Calculated properties

one Ni atom on free-standing pristine graphene, at 6% biaxial tension was studied in HSE06+rVV10 on r2SCAN+rVV10 geometries (remark: the same calculation in r2SCAN+rVV10 missed its lab check), where its E_ads at the most favorable site, referenced to the isolated atom, positive for binding equals 1.23 eV and its ΔETS for atom permeation, referenced to the gas-phase atom equals 1.82 eV.
Within rev-vdW-DF2 on r2SCAN+rVV10 geometries, isolated Sc atom on defective free-standing ML 1H-WS₂ (one V_S, upper S sublayer) (remark: the same calculation in r2SCAN+rVV10 missed its lab check) is found to have an E_ads at the most favorable site, referenced to the isolated atom, positive for binding of 4.73 eV, a ΔETS for atom permeation, referenced to the gas-phase atom of 1.62 eV, an energy change from an adatom on the pristine sheet to the most stable site of -2.92 eV and an energy relative to an adatom on the pristine sheet at the transition state for passing through of 3.43 eV.
The Si_Al + H_i defect complex in Al (space group Fm3̄m) (108-site supercell, pair distance 1.91 Å, no shared host neighbors, H coordinated to 3 Al) was studied in PBEsol on rescaled r2SCAN geometries (remark: not checked against measurements; takes r2SCAN's k-mesh correction, which is too large for this functional), where its E_bind (> 0 attractive, < 0 repulsive) equals -0.055 eV.
isolated Sn atom on free-standing monolayer octahedral (1T) PtSe₂ with one Pt site vacant was studied in rev-vdW-DF2 on r2SCAN+rVV10 geometries (remark: the same calculation in r2SCAN+rVV10 missed its lab check; the atom pulls one of the sheet's from its place; a much deeper state that heals the lattice may be missing; a lower state that displaces an atom of the sheet isn't counted), where its E_ads at the most favorable site, referenced to the isolated atom, positive for binding equals 3.68 eV and its energy change from an adatom on the pristine sheet to the most stable site equals -1.98 eV.
The Ti_Mo + N_i defect complex in Mo (space group Im3̄m) (supercell of 108 sites, pair distance 1.89 Å, 4 shared host neighbours, N with 5 neighbouring Mo) was studied in RPBE on rescaled r2SCAN geometries (remark: not checked against measurements; the interaction reaches far, so further shells and periodic images may matter), where its E_bind (> 0 attractive, < 0 repulsive) equals 0.511 eV.
single Pt atom on freestanding monolayer 1H-MoS₂ with an O_S substitutional defect in the upper face was studied in r2SCAN+rVV10 (remark: this method missed its lab check), where its E_ads at the most favorable site, referenced to the isolated atom, positive for binding equals 3.12 eV, its ΔETS for atom permeation, referenced to the gas-phase atom equals 1.79 eV, its most favorable site energy measured from bulk platinum equals 2.99 eV, its relative energy of the pass-through transition state (zero: Pt atom in its bulk) equals 7.90 eV, its energy change from an adatom on the pristine sheet to the most stable site equals 0.00 eV and its energy relative to an adatom on the pristine sheet at the transition state for passing through equals 4.91 eV.
Within RPBE on r2SCAN+rVV10 geometries, isolated Ti atom on defective free-standing ML 1H-WS₂ (one V_S, upper S sublayer) (remark: the same calculation in r2SCAN+rVV10 missed its lab check) is found to have an E_ads at the most favorable site, referenced to the isolated atom, positive for binding of 4.42 eV, a ΔETS for atom permeation, referenced to the gas-phase atom of 0.44 eV, an energy change from an adatom on the pristine sheet to the most stable site of -2.88 eV and an energy relative to an adatom on the pristine sheet at the transition state for passing through of 1.98 eV.
single Li atom on freestanding 1T-PtS₂ monolayer with one S vacancy in the top S layer was studied in rev-vdW-DF2 on r2SCAN+rVV10 geometries (remark: the same calculation in r2SCAN+rVV10 missed its lab check), where its E_ads at the most favorable site, referenced to the isolated atom, positive for binding equals 2.77 eV, its ΔETS for atom permeation, referenced to the gas-phase atom equals -0.82 eV, its energy change from an adatom on the pristine sheet to the most stable site equals -0.66 eV and its energy relative to an adatom on the pristine sheet at the transition state for passing through equals 1.30 eV.
one Ti atom on free-standing pristine monolayer h-BN was studied in RPBE on r2SCAN+rVV10 geometries (remark: the same calculation in r2SCAN+rVV10 missed its lab check), where its E_ads at the most favorable site, referenced to the isolated atom, positive for binding equals 0.37 eV and its ΔETS for atom permeation, referenced to the gas-phase atom equals 3.83 eV.
The Si-P complex formed by replacing two Cu atoms with one Si and one P in Cu (space group Fm3̄m) (108-atom host supercell) was studied in RPBE on rescaled r2SCAN geometries (remark: the same calculation in r2SCAN missed its lab check on indium's pairs in Cu and Ag; may not be converged with the k-mesh), where its maximum binding energy among the configurations examined (attraction positive) equals 0.022 eV.
one Ti atom on free-standing pristine monolayer InSe was studied in HSE06+rVV10 on r2SCAN+rVV10 geometries (remark: the same calculation in r2SCAN+rVV10 missed its lab check; a lower state that displaces an atom of the sheet isn't counted), where its E_ads at the most favorable site, referenced to the isolated atom, positive for binding equals 2.49 eV.
one K atom on free-standing nanoporous graphene with a H-terminated one-ring pore (6 C atoms removed, 6 rim atoms each bonded to one H) was studied in rev-vdW-DF2 on r2SCAN+rVV10 geometries (remark: the same calculation in r2SCAN+rVV10 missed its lab check), where its E_ads at the most favorable site, referenced to the isolated atom, positive for binding equals 1.19 eV, its ΔETS for atom permeation, referenced to the gas-phase atom equals 0.56 eV, its energy change from an adatom on the pristine sheet to the most stable site equals 0.06 eV and its energy relative to an adatom on the pristine sheet at the transition state for passing through equals 1.81 eV.